## La2Ni2O3N (Fmmm, orthorhombic)
r2SCAN+rVV10 results
total magnetic moment per atom: 0.2 μB per atom

## TiSi2C3 (P3m1, trigonal), -3% [0001] uniaxial strain, lateral dimensions fixed
evGW0@r2SCAN results
calculated bandgap: 1.8 eV